Simulation summary

Al$_3$AgTi$_2$ (Cmmm, orthorhombic) (+1.5% (010) biaxial strain) was studied in EAM (force field) (remark: doubtful: it relaxed to a cell whose proportions differ from the given one's by over 8%), where its mean atomic volume equals 18 Å³/atom.
HfZr2TiO8 (P-42m) was studied in vdW-DF3-opt2, where its mean atomic volume equals 11 Å³/atom.
Within HISS, CrNb$_3$C$_4$ (Pm$\bar{3}$m, cubic) is found to have a mean atomic volume of 11 Å³/atom.
Within PET-OMat-S (machine-learned potential), RbLi2AsBr6 (R-3) is found to have a mean atomic volume of 34 Å³/atom.
Within r2SCAN-L, Zn$_3$CdSe$_3$Te (Pmm2, orthorhombic) is found to have a mean atomic volume of 26 Å³/atom.
Within DFT (r2SCAN), InMg$_2$NaSe$_4$ (I$\bar{4}$2m, tetragonal) is found to have a mean atomic volume of 28 Å³/atom.
Within DFT-PBEsol, In$_3$Ni$_3$Rh$_3$Sc$_2$Y (Imm2, orthorhombic) is found to have a mean atomic volume of 16 Å³/atom.
Within DFT-PBEsol, Sn$_2$Pb$_2$SeTe$_3$ (R3m, rhombohedral) is found to have a mean atomic volume of 31 Å³/atom.
SnGe (P$\bar{6}$m2, hexagonal) (uniaxial strain ε = -1% along [0001]) was studied in DFT (r2SCAN), where its mean atomic volume equals 29 Å³/atom.
Within DFT-PBEsol, Zn$_2$Ca$_2$SiGe (P$\bar{6}$m2, hexagonal) is found to have a mean atomic volume of 21 Å³/atom.
CuCdPt$_2$ (P4mm, tetragonal) was studied in r2SCAN-L, where its mean atomic volume equals 16 Å³/atom.
Within HISS, PbSiGe$_2$ (C2/m, monoclinic) is found to have a mean atomic volume of 25 Å³/atom.